Simulation summary

bare Mo(110), surface Mo atom (bonded to H and 10 Mo, and to N of the adsorbate; 0.1 Å above the adsorbate-free surface's top heavy atom) beside the adsorbed product of the step NH3 → NH2* + H* (NH3 dissociates at a bond to H), coverage 0.89 per nm²; RPBE ΔSCF on r²SCAN+rVV10 geometries (remark: the product may have lower forms); core-level Mo 3d5/2 binding energy (from the Fermi level, calibrated to one measured line): 227.87 eV; core-level Mo 3d5/2 binding-energy shift (relative to the substrate's own line): -0.03 eV